formula  system  method  mean Sn-P bond length [Å]  shortest intermolecular C-H contact [Å]  shortest intermolecular H-H contact [Å]  shortest intermolecular P-H contact [Å]
solid Sn(C12H20P)2 (C12H20P has SMILES CC(C)(C)c1ccc(C(C)(C)C)[p-]1)  molecular crystal, space group P21/c, 8 formula units per primitive cell, an ordered model of a disordered crystal  rev-vdW-DF2  2.852  2.57  2.02  2.99